r2SCAN gives an H atom (neighbours Zn at 1.85 Å (which has 5 O), Ga at 1.97 Å (4 O), In at 2.08 Å (5 O); nearest O at 2.44 and 2.48 Å) at interstitial H (charge -1; as H on metal; nearest metals Zn at 1.9 Å, Ga at 2.0 Å, In at 2.1 Å, In at 3.1 Å and In at 3.1 Å) in amorphous InGaZnO_x (In/Ga/Zn molar ratio 10/1/1) (remark: such values missed their lab check, which had only other elements; a learned potential made the glass; usually not the lowest form at this charge; the sign means little, as η is near 1) a ²H NMR quadrupolar coupling parameter C_Q of -0.020 MHz and a quadrupole asymmetry parameter η of 0.92.
HISS predicts that an N vacancy with added F near the interface of Si3N4 on the polar faces of GaN (1.4 Å into the amorphous Si3N4 from interface 2, the N face, (000-1), of GaN against Si3N4) (remark: one site in one model; not checked against measurements) has an energy change upon passivation, with atoms supplied by or released as F2 molecules and the Fermi energy at the center of the GaN bandgap (negative when exothermic) of -4.12 eV and a passivation reaction energy (negative if exothermic) from HF, releasing 1/2 H2, Fermi level at mid-gap of GaN of -1.08 eV.
rev-vdW-DF2 with HSE06 band edges gives a Li substitutional on B in monoclinic Al7BN8 [Cm, No. 8] (ordered alloy, elemental reference states for all atomic chemical potentials) (remark: not converged with the cell's size; not checked against measurements) a midgap formation energy of 0.57 eV and a favored charge state for the Fermi level at the gap center of -2 e.
ωB97M-V/SMD//B3LYP-D4 gives the second intermediate in the aqueous cleavage of the Si-N bond of Si(NH2)F2-NHSiH3 (a cluster model of silicon nitride) by HF2⁻ with NH4⁺ (3 further explicit waters, etchant at 1 mol/L, its parts already together, associative path; at this point: adduct) a WBI(Si–N_leaving) of 0.81, an IAO atomic charge at the Si centre of 1.95 e and an IAO-derived partial atomic charge on the N being displaced of -1.19 e.